When GaAs(110) + 5.9 H/nm² (adsorbed on the bare surface) (1.35 nm^2 surface supercell) is calculated with r2SCAN+rVV10 (remark: from a provisional projection), the mean H-Ga ICOHP for added H bonded to 1 Ga is -5.88 eV and the ICOBI bond index of the H–Ga bonds, averaged over added H with Ga coordination number 1 is 0.91.